{"compound": "orthorhombic TiIrO4", "space_group": "Cmmm", "system": "neutral V_{O} center (next to 1 Ir and 2 Ti), 24-atom simulation cell", "method": "GGA-PBEsol", "mean outward shift of the defect site's first shell of neighbours [Å]": -0.041, "largest shift of a host atom [Å]": 0.512}
{"compound": "BaNa2S2", "space_group": "P-3m1", "system": "As substituting for S, 1 in 12", "method": "GGA-PBEsol", "substitution energy [eV]": 3.3}